Calculated properties

| Crystal | Symmetry | Case | Method | Remark | Result |
|---|---|---|---|---|---|
| t-HfO₂ | - | +1.6% biaxial strain in the (001) plane | DFT-PBEsol | - | strain-induced change in total energy 9.875 meV/atom; ⟨σ∥⟩ (tension positive) 9.373 GPa |
| Hf₂Mo₂C₃ | R3m | +2% biaxial strain in the (11-20) plane | PET-MAD-S 1.6 (machine-learned potential) | - | strain-induced change in total energy 13.04 meV/atom; ⟨σ∥⟩ (tension positive) 8.229 GPa |
| Al₄PAs₃ | Pmm2 | +3% biaxial strain in the (001) plane, other dimensions held | DFT-PBEsol | - | strain-induced change in total energy 19.71 meV/atom; ⟨σ∥⟩ (tension positive) 4.498 GPa |
| Zr₂CoCu | Pm | -1.5% uniaxial strain along [001] | EAM (force field) | doubtful: it relaxed to a cell whose proportions differ from the given one's by over 8% | strain-induced change in total energy 0.809 meV/atom; stress along the uniaxial loading direction (positive for tension) -0.974 GPa |
| Nb₂O₅ | Cmmm | +2.4% uniaxial strain along [100], other dimensions held | SevenNet-l3i5 (machine-learned potential) | - | strain-induced change in total energy 7.630 meV/atom; stress along the uniaxial loading direction (positive for tension) 6.936 GPa |
| WMoN₂ | Pmm2 | -1% uniaxial strain along [001] | MACE-MPA-0 (machine-learned potential) | - | strain-induced change in total energy 1.599 meV/atom; stress along the uniaxial loading direction (positive for tension) -5.258 GPa |
| BiSbSe₂Te | - | nanosheet, +1% uniaxial strain along a shortest lattice vector | DFT-PBEsol | - | strain-induced change in total energy 0.527 meV/atom; in-plane uniaxial stress (+ tensile, − compressive) 0.567 N/m |
| GeSi₂N₄ | P2₁/m | -2% biaxial strain in the (001) plane | PET-OMAD-S (machine-learned potential) | - | strain-induced change in total energy 11.32 meV/atom; ⟨σ∥⟩ (tension positive) -8.385 GPa |
| Cu₇Zn | P2/m | -1% uniaxial strain along [100] | DFT-PBEsol | doubtful | strain-induced change in total energy 0.603 meV/atom |
| Cd₂HgZnS₄ | P3m1 | -3% uniaxial strain along [11-20], other dimensions held | Stillinger-Weber (force field) | - | strain-induced change in total energy 8.528 meV/atom; stress along the uniaxial loading direction (positive for tension) -3.889 GPa |
| LiGeTaO₅ | C2/c | -1.2% uniaxial strain along [010] | PET-OMat-S (machine-learned potential) | - | strain-induced change in total energy 0.867 meV/atom; stress along the uniaxial loading direction (positive for tension) -1.800 GPa |
| SiC | Pmm2 | +4.5% biaxial strain in the (100) plane | SevenNet-0 (machine-learned potential) | doubtful: it relaxed to a cell whose proportions differ from the given one's by over 8% | strain-induced change in total energy 37.19 meV/atom; ⟨σ∥⟩ (tension positive) 12.02 GPa |